First-principles data

With rMS-RPBEl, we obtain for La5Ag4 in C2/m, no. 12 an average DOS within approximately ±0.2 eV of the Fermi level of 1.234 states/eV per atom. Calculations on Li2HgBr4 in P-42m, no. 111 with DD-r²SCANH yield a calculated largest E_g near the Fermi energy of 4.623 eV and a calculated energy gap between occupied and unoccupied states of 4.623 eV.